{"formula": "Mn2TaGa", "sg": "Fm-3m, No. 225", "xc": "r2SCAN meta-GGA", "4p-projected electron count per Ga site in the occupied bands": 2.8, "EF-referenced center of mass of the occupied Ga 4p partial DOS [eV]": -3.43}
{"formula": "Ba3Rh2In3", "sg": "Cmcm, No. 63", "xc": "r2SCAN meta-GGA", "resistivity × MFP, worst axis [×10⁻¹⁶ Ω m²]": 58.0}